First-principles data

Task: estimate the rVV10 result for Mo4 S10 W1 (space group Cm, No. 8) (remark: doubtful).
Answer: electron effective mass 0.70 m_e

Q: What does r²SCAN give for SrGeN2 (space group I-42d)?
A: The electron effective mass is 0.30 m_e.

Q: What does PBEsol+D3(BJ) give for ZnSiP2 (space group C2)?
A: The electron effective mass is 0.35 m_e.
As measured, ZnSiP2 (I-42d) has an electron mass of 0.11 m_e (300 K, Hall effect).

Task: estimate the GGA-PBEsol result for In2Al5GaB2P10 (space group Cm) (remark: doubtful: the gap is so narrow that the bands may be inverted).
Answer: electron effective mass 0.18 m_e

Q: What does r²SCAN give for BaSr3Ca4Bi4S2 (space group Amm2)?
A: The electron effective mass is 0.26 m_e.

Task: estimate the r²SCAN result for As1 P7 Zn4 (space group P1, No. 1).
Answer: electron effective mass 0.48 m_e

Task: estimate the HISS result for Mg1 S4 Te1 Zn4 (space group R3m, No. 160).
Answer: electron effective mass 0.21 m_e

Q: What does HLE16 give for Sb4STe5 (space group C2/m)?
A: The electron effective mass is 0.16 m_e.

Task: estimate the DFT-LDA result for a sheet of ScSbSe2Te (space group Cm) (1 layer).
Answer: electron effective mass 0.34 m_e

Task: estimate the HSE result for Cd3 Hg1 S3 Se1 (space group Amm2, No. 38).
Answer: electron effective mass 0.12 m_e

Task: estimate the GGA-PBEsol result for Ba1 Ca1 Mo2 O8 (space group I-4, No. 82) (remark: doubtful).
Answer: electron effective mass 2.23 m_e

Task: estimate the r²SCAN+D3(BJ)-ATM result for Cd2 Hg1 S1 Se2 (space group Cmc2_1, No. 36).
Answer: electron effective mass 0.07 m_e